DFT results

crystal; symmetry; case; method; remark; result
periclase (magnesium monoxide); -; Cd dopant on a Mg site, charge +1, spin 1/2, about D2h symmetry, nucleus: O with 5 Mg at 2.09 to 2.15 Å and 1 Cd at 2.17 Å, 3.04 Å from the atom with the most spin, mean of 2 alike; DD-PBE0 on HSE06 geometries; -; "isotropic hyperfine interaction with the oxygen-17 nucleus -23.1 MHz; A_dip(¹⁷O) (A∥ = A_iso + 2A_dip) -28.1 MHz; ¹⁷O nuclear quadrupole coupling e²Qq/h -4.54 MHz; local spin population from Voronoi analysis 0.165 electrons"
amorphous SiO2 of ordinary density, built by bond switching; -; reaction Si-O + HBr → Si-Br + H-O of one molecule with one Si-O bond, at one 1.61 Å bond picked as typical, with the attacked Si bonded to 4 O, and the leaving O to 2 Si at an angle of 146° to the bond; r2SCAN+rVV10; "the glass is a bond-switching model; the attacked bond doesn't fully break"; "transition-state ΔZPE with respect to the free molecule and the bare glass 0.09 eV; zero-point contribution to the energy of reaction (referenced to the isolated molecule and pristine glass) 0.15 eV"
bare W(110); -; C atom (bonded to H and 2 C, and to 2 W of the surface) of intact adsorbed RuCp2, coverage 0.88 per nm²; PBEsol ΔSCF on r2SCAN+rVV10 geometries; "not checked against measurements; partly dissociated, with a bond stretched by over 18%"; vacuum-referenced C 1s binding-energy shift (work function of the adsorbate-free surface added) vs. C bonded to H, 2 C and Ru in gas-phase bis(cyclopentadienyl)ruthenium -0.72 eV
reactant complex of the gas-phase ligand exchange NbH3Cp2 + Zn(C2H5)2 → NbH2(C2H5)Cp2 + ZnH(C2H5); -; spin multiplicity 1; ωB97X-D3(BJ); -; "entropy change from the isolated reactants at 298 K and 1 bar -189.4 J/(mol K); Nb–Zn distance for the extra bond between the two reactants 3.11 Å; MBO(Nb–Zn) for the additional bond between reactants 1 and 2 0.26; H–Zn distance for the extra bond between the two reactants 1.97 Å; MBO(H–Zn) for the additional bond between reactants 1 and 2 0.17; Hirshfeld charge of the first reactant fragment 0.27 e"
monoclinic hafnium(IV) oxide; P2_1/c; pair made of the O vacancy and a Ca dopant on a Hf site, charge -2, on the O site with 3 Hf at 2.04 to 2.14 Å, atom: O with 2 Hf at 1.96 to 2.05 Å and 1 Ca at 2.20 Å, 2.2 Å from the defect; r2SCAN ΔSCF; such values missed their lab check; "O 1s BE shift referenced to the same crystallographic site in the pristine host -1.06 eV; O 1s core-level binding energy shift relative to the average over O sites in the perfect crystal -1.31 eV; O 1s initial-state CLS vs. the equivalent site in defect-free bulk -1.05 eV; final-state contribution to the O 1s core-level shift relative to the same site in the perfect crystal -0.01 eV"
initially bare Si(100), with buckled dimers (p(2×2)), after adsorbing 10.2 N per nm²; -; reaction NH3(g) → N(surface) + 3/2 H2(g), 1.18 nm² cell; HSE06//r2SCAN+rVV10; "r2SCAN+rVV10 missed its lab check on metals; a rebuilt layer, which a real surface needn't reach"; mean reaction energy between zero coverage and this coverage -0.26 eV
amorphous Ga-Zn oxide (Ga:Zn = 2:1); -; "O atom (bonded to 2 Ga and 1 Zn; 3.23 Å from the defect) at an O vacancy (charge 0; the missing O was bonded to 2 Ga and 1 Zn; nearest metals Zn at 1.5 Å, Ga at 1.6 Å, Ga at 1.8 Å, Ga at 3.1 Å and Ga at 3.3 Å)"; r2SCAN; "such values missed their lab check; a learned potential made the glass"; "¹⁷O quadrupole coupling constant (C_Q) 5.03 MHz; asymmetry parameter η of the electric field gradient tensor 0.72"
vitreous SrTiO3; -; reaction Ti-O + HF → Ti-F + H-O of one molecule with one Ti-O bond, at one 1.8 Å bond picked as typical, with the attacked Ti bonded to 4 O, and the leaving O to 1 Ti and 3 Sr at angles of 109°, 114° and 124° to the bond, before the molecule comes; r2SCAN+rVV10; a learned potential made the glass; "atoms-in-molecules (AIM) charge on the Ti undergoing attack 2.15 e; Bader charge on the leaving O atom -1.32 e"
Ga replacing Hf near the interface of an amorphous HfO2 layer on amorphous In3GaZn2O8; -; interface 2, depth 5.8 Å into a-HfO2, 6 oxygen neighbors; HISS; "one site in one model; involves a charge at which the stack's own anions bond to each other; the same calculation in HSE06 missed its lab check"; Hubbard U of the defect level, U_eff, with q = 0 as the middle charge state -0.61 eV
acid hydrolysis of the Zr–N bond by aqueous H3O⁺ in the ZrF3-NHZr(OH)3 cluster model of an oxidized zirconium nitride surface; -; explicit solvation by 3 extra waters, 1 molar etchant, hydrolytic mechanism; ωB97M-V/SMD//B3LYP-D4; "this method missed its lab check; the metal has fewer neighbors than in many solids, so may react far more easily than its film; the metal may hold too few waters; ωB97M-V's barriers on metals are below measured ones; forms with a further bridge, which can be much lower, were left out"; "Gibbs free energy of activation ΔG‡ at 25 °C for the greatest climb from the reactants or any previously reached minimum 62.5 kJ mol⁻¹; base-10 logarithm of the per-bond Eyring rate in s⁻¹ at 25 °C and an etchant concentration of 1 mol L⁻¹ 1.8"
atomic I adsorbed on Ru/Si-terminated CsCl-type RuSi(110) precovered with 2.1 tmm per nm²; -; 0.97 nm² cell, tmm: trimethylenemethane; rev-vdW-DF2; -; "net atoms-in-molecules (AIM) charge of the adsorbate -0.30 e; adsorbate-induced work function change 0.17 eV; highest-frequency harmonic mode of the adsorbate 108 cm^-1"
gas-phase reaction Mo(MeCp)(CO)(NO) + C6H5OH → MoH(OC6H5)(MeCp)(CO)(NO); -; "second reactant: a molecular model of a phenolic hydroxyl; surface modeled: an oxidised carbon mask, or a resist"; ωB97M-V//ωB97X-D3(BJ); "not checked against measurements; the path may end in a higher isomer of the product"; "H(products) − H(reactants) at 298 K -108.4 kJ mol⁻¹; ΔGr at 1 bar and 100 °C -37.5 kJ mol⁻¹; ΔGr at 1 bar and 200 °C -17.2 kJ mol⁻¹; ΔGr at 1 bar and 300 °C 3.0 kJ mol⁻¹; ΔGr at 1 bar and 400 °C 23.3 kJ mol⁻¹"
bare Au(111) surface; -; "Si atom (in ClH2Si; bonded to 2 H and Cl, and to Au of the surface) of the adsorbed product of the step SiH2Cl2 → SiH2Cl* + Cl*, coverage 0.86 × 10¹⁴ cm⁻²"; RPBE ΔSCF on r2SCAN+rVV10 geometries; "its lab check passed, but had no case like this; the real surface's full reconstruction is left out; the product may have lower forms"; BE(Si 2p3/2) relative to the Fermi edge with single-line experimental calibration 100.07 eV
wurtzite ZnO with Se on 2.08% of the anion sites; -; stress-free, Zn48O47Se cell, uniform polarization reversal through the layered hexagonal structure; LDA; "the same calculation in r2SCAN+rVV10 missed its lab check; real films switch at far lower fields"; "intrinsic coercive field for forward switching, from the steepest slope of the energy path 20.6 MV/cm; intrinsic coercive field for backward switching, from the steepest slope of the energy path 20.9 MV/cm"
fluorinated bixbyite In2O3(111), with 3.4 F per nm²; -; ligand transfer F* + GaCl3 → Cl* + GaFCl2, which hands Cl to a top In atom (originally bonded to 3 O and 3 F), 1.78 nm² cell; r2SCAN+rVV10; -; "zero-point correction to the apparent activation barrier, measured from the separated reactants 0.05 eV; zero-point contribution to the reaction energy with reactants and products both at infinite separation 0.01 eV"
amorphous In-Zn oxide (In:Zn = 1:2); -; "In atom (bonded to 6 O; 3.24 Å from the defect) at interstitial H (charge -1; as a hydroxyl; nearest metals Zn at 2.4 Å, In at 2.5 Å, Zn at 2.6 Å, In at 2.7 Å and Zn at 2.7 Å)"; LAK on r2SCAN geometries; "such values missed their lab check, which had only other elements; a learned potential made the glass; it may ionize in a larger cell; metals trap two of the electrons, and in HSE06 such forms are almost never as stable as charge +1"; ¹¹⁵In quadrupolar coupling constant C_Q -229 MHz